First-principles data

According to DFT-PBE, CaSbCl (space group Fmmm) (on the lattice of CaSbBr) has a mean distance to the closest neighbouring atom of 2.922 angstrom and an average distance from the Cl site to its 4 nearest neighbors of 2.926 angstrom. At the PBE+D3(BJ) level, B₂NP (space group Cm) (+2.4% uniaxial strain along [001], other dimensions held) shows a mean distance to the closest neighbouring atom of 1.622 angstrom, a shortest N nearest-neighbour distance of 1.516 angstrom and a maximum first-shell N–neighbour separation r_max of 1.561 angstrom. According to DFT-PBE, MnCoNi6 (space group P4/mmm) (+3% shear strain between [100] and [001]) has a mean distance to the closest neighbouring atom of 2.461 angstrom, a shortest Ni nearest-neighbour distance of 2.447 angstrom and a maximum first-shell Ni–neighbour separation r_max of 2.586 angstrom. According to DFT-PBE, TaNbV2O10 (space group Amm2) (+3% biaxial strain in the (001) plane, other dimensions held) has a mean distance to the closest neighbouring atom of 1.782 angstrom, a shortest O nearest-neighbour distance of 1.716 angstrom and a maximum first-shell O–neighbour separation r_max of 2.003 angstrom. According to DFT-PBE, ordered CdSe₀.₅Te₀.₅ (space group P3m1) (+3% biaxial strain in the (0001) plane, other dimensions held) has a mean distance to the closest neighbouring atom of 2.773 angstrom, a shortest Cd nearest-neighbour distance of 2.713 angstrom and a maximum first-shell Cd–neighbour separation r_max of 2.896 angstrom. According to DFT-PBE, a sheet of ZrTaSe4 has a mean distance to the closest neighbouring atom of 2.633 angstrom, a height difference Δz between the highest and lowest atoms of 3.282 angstrom, an a of 3.632 angstrom, a b lattice parameter of 6.311 angstrom and an average distance from the Zr site to its 6 nearest neighbors of 2.692 angstrom. At the DFT-PBE level, ordered PdGe₀.₂₅Si₀.₇₅ (space group R3) (on the lattice of Ni4GeSi3) shows a mean distance to the closest neighbouring atom of 2.425 angstrom and an average distance from the Pd site to its 13 nearest neighbors of 2.625 angstrom. According to DFT-PBE, CuCo₃ (space group Cmmm) (on the lattice of IrCo3) has a mean distance to the closest neighbouring atom of 2.561 angstrom and an average distance from the Cu site to its 12 nearest neighbors of 2.570 angstrom. According to DFT-PBEsol, MgCuZn (space group Imma) (+3% uniaxial strain along [100], other dimensions held) has a mean distance to the closest neighbouring atom of 2.639 angstrom, a shortest Mg nearest-neighbour distance of 2.888 angstrom and a maximum first-shell Mg–neighbour separation r_max of 3.111 angstrom. According to DFT-PBEsol, beta-Si₃N₄ (+1.5% uniaxial strain along [0001], other dimensions held) has a mean distance to the closest neighbouring atom of 1.741 angstrom, a shortest Si nearest-neighbour distance of 1.737 angstrom and a maximum first-shell Si–neighbour separation r_max of 1.754 angstrom. At the DFT-PBE level, a two-dimensional crystal of ordered ZrSe₁.₅S₀.₅ shows a mean distance to the closest neighbouring atom of 2.646 angstrom, a height difference Δz between the highest and lowest atoms of 3.209 angstrom, an a of 7.523 angstrom and an average distance from the Zr site to its 6 nearest neighbors of 2.669 angstrom. According to DFT-PBE, wurtzite ZnS (space group P63mc) (+1.2% shear strain between [11-20] and [1-100]) has a mean distance to the closest neighbouring atom of 2.355 angstrom, a shortest S nearest-neighbour distance of 2.355 angstrom and a maximum first-shell S–neighbour separation r_max of 2.362 angstrom.